Task: estimate the r2SCAN meta-GGA result for Y2Cu3InGa4 [C222].
Answer: lattice constant a 5.781 Å, lattice constant b 5.811 Å and c 10.66 Å

Q: What does r2SCAN meta-GGA give for Ag substituting for In (next to 4 Au and 2 Ni) in NiAu5In4 [P-1] (1 in 12) (remark: doubtful)?
A: The substitutional energy is 0.9 eV.

Measurements on CaO (Fm-3m) find a mean surface energy of 1.3 J/m².
Q: What does MACE-MPA-0 (machine-learned potential) give for CaO(10-10) [P6₃/mmc] (10.3 Å thick film)?
A: The surface energy γ is 0.7 J/m².

Q: What does HSE06 hybrid DFT give for InGaLu2O6 [C2/m]?
A: The average volume per atom is 11 Å³/atom.

Task: estimate the rev-vdW-DF2 result for a Ti_Zr center in C₅Ta₂WZr₂ [C2/m] (1 out of 6).
Answer: DOS within ~0.4 eV of EF 0.290 states/eV per atom

Task: estimate the v2-sregTM result for a neutral Sᵢ center in MoSSe₃W [R3m] (supercell size: 24 atoms) (remark: doubtful: the cell, or its vacuum, may be too small for this result).
Answer: calculated ε(lowest unoccupied) − ε(highest occupied) 0.134 eV

Task: estimate the r2SCAN meta-GGA result for GaNi₂P [P2₁/c].
Answer: DOS within ~0.4 eV of EF 0.310 states/eV per atom

Q: What does HSE06 hybrid DFT give for a Hf_Nb center in BNbNi [P-62m] (1 out of 9) (remark: doubtful: the average over energy may be far from the value at the Fermi level itself, and can even change the other way)?
A: The DOS within ~0.4 eV of EF is 0.366 states/eV per atom.

Q: What does DFT-LDA give for a Cu_Ti center in L12 Al₃Ti (1 out of 8) (remark: doubtful: it includes the strain energy of another functional's geometry)?
A: The substitutional energy is 1.7 eV.

Task: estimate the r2SCAN meta-GGA result for a Te_Cl center (18-fold site) in Ba₇Cl₂F₁₂ [P-6] (1 out of 4).
Answer: calculated largest energy gap near the Fermi level 4.041 eV and calculated ε(lowest unoccupied) − ε(highest occupied) 0.463 eV

Q: What does HSE06 hybrid DFT give for C₁₃F₂Hf₃Mo₃Zr₉ [P1] (small pair separation) (remark: doubtful: it includes the strain energy of another functional's geometry)?
A: The pair interaction energy (negative = attractive) is 1.693 eV.

Task: estimate the DFT-LDA result for HfSnPtS2Se4 [Cm] (remark: doubtful: it includes the strain energy of another functional's geometry).
Answer: formation energy from the elements -0.8 eV per atom